Computed values

LiLaNI (#160)
functional: PBEsol
Voigt–Reuss–Hill shear modulus: 16.20 GPa
Young's modulus E in the Hill approximation: 43.57 GPa
c11: 87.75 GPa
c12: 46.62 GPa
c13: 24.82 GPa

TiVRu2 intermetallic (#123)
functional: r2SCAN
Voigt–Reuss–Hill shear modulus: 109.4 GPa
Young's modulus E in the Hill approximation: 286.6 GPa
highest zone-center phonon frequency of the computed cell: 313.9 1/cm
alloy formation enthalpy from the Pm-3m parent compounds VRu and TiRu: 10.11 meV atom⁻¹
Poisson's ratio (Hill): 0.309
polycrystalline P-wave velocity: 6.642 km/s

LiCaRuGa3 intermetallic (#160)
functional: PET-OMAD-S (machine-learned potential)
Voigt–Reuss–Hill shear modulus: 43.70 GPa
Young's modulus E in the Hill approximation: 111.4 GPa
c11: 126.8 GPa
c12: 45.03 GPa
c13: 59.30 GPa
c33: 174.8 GPa

PtSnSe (platinum tin selenide) (#29)
functional: PET-MAD-S 1.6 (machine-learned potential)
Voigt–Reuss–Hill shear modulus: 57.92 GPa
Young's modulus E in the Hill approximation: 147.2 GPa
Poisson's ratio (Hill): 0.271
polycrystalline P-wave velocity: 4.225 km/s
aggregate shear-wave velocity VS: 2.370 km/s
θD^el: 284.2 K

La5YIn2N2 (lanthanum yttrium indium nitride) (#139)
functional: SevenNet-0 (machine-learned potential)
Voigt–Reuss–Hill shear modulus: 23.37 GPa
Young's modulus E in the Hill approximation: 63.15 GPa
c11: 93.58 GPa
c12: 60.09 GPa
c13: 51.58 GPa
c33: 125.8 GPa

BaIr2BP (#107)
functional: SevenNet-l3i5 (machine-learned potential)
Voigt–Reuss–Hill shear modulus: 49.05 GPa
Young's modulus E in the Hill approximation: 130.0 GPa
c11: 253.5 GPa
c12: 111.5 GPa
c13: 71.71 GPa
c33: 152.5 GPa

TiPdCu2 intermetallic (#59)
functional: MACE-MPA-0 (machine-learned potential)
Voigt–Reuss–Hill shear modulus: 57.09 GPa
Young's modulus E in the Hill approximation: 152.2 GPa
Poisson's ratio (Hill): 0.333
polycrystalline P-wave velocity: 5.192 km/s
aggregate shear-wave velocity VS: 2.599 km/s
θD^el: 361.7 K

MoNb2CN2 (#139)
functional: MACE-MPA-0 (machine-learned potential)
Voigt–Reuss–Hill shear modulus: 81.08 GPa
Young's modulus E in the Hill approximation: 221.2 GPa
c11: 459.0 GPa
c12: 307.4 GPa
c13: 170.9 GPa
c33: 322.6 GPa

La2Au4Zn3Cd (C222)
functional: MACE-MPA-0 (machine-learned potential)
Voigt–Reuss–Hill shear modulus: 11.34 GPa
Young's modulus E in the Hill approximation: 32.33 GPa
highest zone-center phonon frequency of the computed cell: 153.2 1/cm
alloy formation enthalpy from the I4/mmm parent compounds LaAu2Zn2 and LaAu2Cd2: 9.833 meV atom⁻¹
Poisson's ratio (Hill): 0.425
polycrystalline P-wave velocity: 2.885 km/s

Fr3AtI2Br3Cl3 (#8)
functional: PET-MAD-S 1.6 (machine-learned potential)
Voigt–Reuss–Hill shear modulus: 9.36 GPa
Young's modulus E in the Hill approximation: 23.56 GPa
highest zone-center phonon frequency of the computed cell: 214.5 1/cm
alloy formation enthalpy from the R3m parent compounds FrIBrCl and FrAtBrCl: -0.119 meV atom⁻¹
Poisson's ratio (Hill): 0.259
polycrystalline P-wave velocity: 2.326 km/s

Pb2CdSnSe4 (R3m)
functional: MACE-MPA-0 (machine-learned potential)
Voigt–Reuss–Hill shear modulus: 16.78 GPa
Young's modulus E in the Hill approximation: 45.04 GPa
c11: 66.33 GPa
c12: 38.24 GPa
c13: 38.02 GPa
c33: 67.38 GPa

ZnVN2 (zinc vanadium nitride) (#166)
functional: PET-OMAD-S (machine-learned potential)
Voigt–Reuss–Hill shear modulus: 73.66 GPa
Young's modulus E in the Hill approximation: 200.7 GPa
c11: 422.4 GPa
c12: 128.0 GPa
c13: 171.6 GPa
c33: 398.5 GPa

NbPtIr4 (F-43m)
functional: PET-OMat-S (machine-learned potential)
Voigt–Reuss–Hill shear modulus: 98.38 GPa
Young's modulus E in the Hill approximation: 263.2 GPa
c11: 381.9 GPa
c12: 214.2 GPa
c44: 109.5 GPa
Poisson's ratio (Hill): 0.338

CaSnO2S (#99)
functional: MACE-MPA-0 (machine-learned potential)
Voigt–Reuss–Hill shear modulus: 38.82 GPa
Young's modulus E in the Hill approximation: 99.75 GPa
c11: 144.4 GPa
c12: 53.86 GPa
c13: 43.20 GPa
c33: 128.2 GPa

Sc6YGaO12 (scandium yttrium gallium oxide) (#148)
functional: PBEsol
Voigt–Reuss–Hill shear modulus: 75.03 GPa
Young's modulus E in the Hill approximation: 197.4 GPa
c11: 290.6 GPa
c12: 105.4 GPa
c13: 143.2 GPa
c33: 242.5 GPa

RbAg2Cl3 (rubidium silver chloride) (#71)
functional: SevenNet-l3i5 (machine-learned potential)
Voigt–Reuss–Hill shear modulus: 7.32 GPa
Young's modulus E in the Hill approximation: 19.94 GPa
Poisson's ratio (Hill): 0.363
polycrystalline P-wave velocity: 2.899 km/s
aggregate shear-wave velocity VS: 1.346 km/s
θD^el: 148.8 K